When an unsupported 6-cation-layer Hf₀.₅Zr₀.₅O₂ (001) slab cleaved from the antipolar Pbca phase (indexed using lattice parameters 10.0, 5.2 and 5.1 Å, Hf planes alternating with Zr planes, 2 O-to-NH exchange(s) per 53 Å² on each of the two surfaces) is calculated with r²SCAN on r²SCAN+rVV10 geometries (remark: not checked against measurements; the bare film is only metastable), the reaction energy ΔE per replacement of O with NH on the pristine film, consuming NH₃ and releasing H₂O (negative if favourable) is 1.140 eV.
When a free-standing (001) film of 4 cation layers cut from polar orthorhombic (Pca21) HfO2 (polar axis c, 1×2 cell, with 1 × (O²⁻ added on the positive face and O²⁻ taken off on the negative face) per 52 Å² cell) is calculated with r²SCAN on r²SCAN+rVV10 geometries (remark: not checked against measurements; it may have no barrier to the lower form; rough, as the bare film leaves this phase; only metastable), the formation energy per surface charge pair, referenced to the bare film (negative values are favorable) is 3.007 eV.
When a free-standing (001) film of 6 cation layers cut from polar orthorhombic (Pca21) ZrO2 (polar axis c, with 1 × (O replaced by 2 F) on each face per 27 Å² cell, faces named by its polarization as cut) is calculated with PBEsol on r²SCAN+rVV10 geometries (remark: not checked against measurements; the film left that phase as it relaxed, and what it became depends on the search; rough, as the bare film leaves this phase), the E_sub per substitution of 2 F for one O on the pristine slab, using HF and producing H₂O (negative when energetically favoured) is -2.606 eV.